At the r²SCAN+rVV10 level, B on N's site beside a vacancy of N in free-standing monolayer h-BN (remark: depends on the cell's size; not checked against measurements) shows a binding energy (positive if they attract) (between neutral defects) of 2.09 eV.

According to r²SCAN, Nb on Si's site paired with one Si vacancy in NbSi2 in P6222 (remark: not checked against measurements) has a binding energy (positive if they attract) (Si vacancy and Nb on Si's site) of 1.56 eV.

According to HSE, Sb on Sn's site beside a vacancy of S in free-standing monolayer 1T-SnS2 (remark: not checked against measurements) has a binding energy (positive if they attract) (between neutral defects) of 0.79 eV.

According to r²SCAN, substitutional Si on the V sublattice paired with a single V vacancy in hexagonal vanadium disilicide (VSi2) in P6_222 (remark: not checked against measurements; uses lower magnetic states in which it wasn't relaxed) has a binding energy (positive if they attract) (V vacancy and Si on V's site) of 0.33 eV.

At the r²SCAN+rVV10 level, Re on W's site beside O on Se's site in free-standing monolayer 2H-WSe2 (remark: not checked against measurements) shows a binding energy (positive if they attract) (between neutral defects) of -0.14 eV.

According to HSE, Ta on Mo's site beside an adatom of H in free-standing monolayer 2H-MoS2 (remark: the same atoms are lower as another defect; not checked against measurements) has a binding energy (positive if they attract) (between neutral defects) of 1.60 eV.

According to HSE, a free-standing 2H-WS2 monolayer containing Cl_S next to V_S in the opposite S sublayer (remark: not checked against measurements) has a binding energy (positive if they attract) (between neutral defects) of 0.65 eV.

At the HSE level, Cr on Mo's site beside a vacancy of Te in free-standing monolayer 2H-MoTe2 (remark: not checked against measurements) shows a binding energy (positive if they attract) (between neutral defects) of 0.84 eV.

At the r²SCAN+rVV10 level, a vacancy of Te beside a vacancy of Te across the layer in free-standing monolayer 2H-WTe2 (remark: not checked against measurements) shows a binding energy (positive if they attract) (between neutral defects) of 1.06 eV.

At the r²SCAN level, Co_Si–V_Si defect complex in cubic cobalt monosilicide (CoSi) in P2_13 (remark: not checked against measurements; uses lower magnetic states in which it wasn't relaxed) shows a binding energy (positive if they attract) (Si vacancy and Co on Si's site) of 0.20 eV.

At the RPBE level, Zr-Si divacancy in Zr2Si in I4/mcm (remark: not checked against measurements; its lowest form is 2 × Si vacancy plus Si on Zr's site) shows a binding energy (positive if they attract) (Si vacancy and Zr vacancy) of 0.50 eV.

At the RPBE level, Al-Y divacancy in Al2Y in Fd-3m (remark: not checked against measurements) shows a binding energy (positive if they attract) (Al vacancy and Y vacancy) of 0.24 eV.

According to r²SCAN, Lu_Al–V_Al defect complex in cubic Al2Lu in Fd-3m (remark: not checked against measurements) has a binding energy (positive if they attract) (Al vacancy and Lu on Al's site) of 0.41 eV.

According to GGA-PBEsol, V_Al–V_Al divacancy in cubic aluminum (Al) in Fm-3m (remark: not checked against measurements) has a binding energy (positive if they attract) (2 × Al vacancy) of 0.02 eV.

According to RPBE, Zr_Al–V_Al defect complex in hexagonal Al3Zr4 in P6/mmm (remark: not checked against measurements) has a binding energy (positive if they attract) (Al vacancy and Zr on Al's site) of 0.78 eV.

According to r²SCAN+rVV10, Mn on Mo's site beside a vacancy of Se in free-standing monolayer 2H-MoSe2 (remark: not checked against measurements) has a binding energy (positive if they attract) (between neutral defects) of 0.98 eV.

At the r²SCAN level, Cu_Al–V_Al defect complex in trigonal Al3Cu2 in P-3m1 (remark: not checked against measurements; its lowest form is Cu vacancy plus 2 × Cu on Al's site) shows a binding energy (positive if they attract) (Cu vacancy and 2 × Cu on Al's site) of 0.25 eV.

According to r²SCAN+rVV10, a double Se vacancy on adjacent sites, one on each face of the sheet, in unsupported monolayer 1T-SnSe2 (remark: depends on the cell's size; not checked against measurements) has a binding energy (positive if they attract) (between neutral defects) of 1.00 eV.

At the RPBE level, Hf on Al's site paired with one Al vacancy in Al3Hf in I4/mmm (D022 structure) (remark: not checked against measurements; its lowest form is Hf vacancy plus 2 × Hf on Al's site) shows a binding energy (positive if they attract) (Hf vacancy and 2 × Hf on Al's site) of 1.46 eV.

At the r²SCAN+rVV10 level, a double Se vacancy on adjacent sites, one on each face of the sheet, in unsupported monolayer 1T-PtSe2 (remark: depends on the cell's size; not checked against measurements) shows a binding energy (positive if they attract) (between neutral defects) of -0.45 eV.

At the r²SCAN level, Al_Zr–V_Zr defect complex in cubic zirconium trialuminide (Al3Zr) in Pm-3m (remark: not checked against measurements) shows a binding energy (positive if they attract) (Zr vacancy and Al on Zr's site) of -0.07 eV.

According to r²SCAN, Au_Al–V_Al defect complex in cubic purple gold (AuAl2) in Fm-3m (remark: not checked against measurements) has a binding energy (positive if they attract) (Al vacancy and Au on Al's site) of 0.05 eV.

According to r²SCAN+rVV10, a vacancy of Sb beside a vacancy of Sb in free-standing monolayer antimonene (buckled honeycomb) (remark: depends on the cell's size; not checked against measurements) has a binding energy (positive if they attract) (between neutral defects) of 1.40 eV.

At the RPBE level, Si_Rh–V_Rh defect complex in orthorhombic Rh2Si in Pnma (remark: not checked against measurements) shows a binding energy (positive if they attract) (Rh vacancy and Si on Rh's site) of 0.27 eV.